[r2SCAN+rVV10] BaPb2Sn4Sr2 (No. 12): atomic volume = 34.1 Å^3/atom
[r2SCAN+U] BaO3V (No. 140): atomic volume = 12.4 Å^3/atom